Calculated properties

We ran rVV10 on Zr<sub>4</sub>S<sub>2</sub>Se<sub>5</sub>Te [P3m1] and found that its cell volume per atom is 25.9 Å³/atom.
When La<sub>2</sub>CuSi [Amm2] is calculated with r²SCAN, the formation energy from the elements is -0.50 eV/atom.